First-principles data

Task: estimate the DFT-PBEsol result for Pb5S2Se2Te (R3m).
Answer: ΔE_f -0.51 eV/atom

Q: What does hybrid DFT (HSE06) give for Pd3Pt4Si (I4/mmm)?
A: The ΔE_f is -0.30 eV/atom.